First-principles data

r²SCAN gives the (111) facet of Ge (germanium) (13.1-Å-thick slab passivated with hydrogen) a conduction band minimum below the vacuum level of 3.86 eV. GGA-PBE predicts that the (11-20) surface of Y2Sc2Si3 (P-6m2) (9.4 Å film) has an electron work function of 3.25 eV. GGA-PBEsol gives a neutral As_{i} center in monoclinic Ga5AlP3As3 (No. 6) (24-atom cell, chemical potentials of the pure elements) an energy of formation of 3.30 eV. GGA-PBE gives a N_{O} center in tetragonal CsOs2O6 (No. 141) (1 out of 24) a near-Fermi-level density of states (DOS, window half-width ≈ 0.4 eV) of 0.527 states/eV per atom. optB86b-vdW gives rhombohedral MoW2C3 (No. 155) an average volume per atom of 10.4 Å³/atom. GGA-PBEsol predicts that orthorhombic Pt2AgCu3 (No. 38) has a theoretical band-gap energy of 0.00 eV. GGA-PBE predicts that tetragonal Pb3SnTe3S (No. 123) (remark: doubtful: the cell and its end members may not have kept one structure) has a ΔH_mix relative to Pb3SnS4 (P4/mmm) and Pb3SnTe4 (P4/mmm) of 58.09 meV per atom. SCAN predicts that a two-dimensional (2D) nanosheet of 2H-tungsten telluride (2-layer stack) has a conduction band minimum below the vacuum level of 3.64 eV.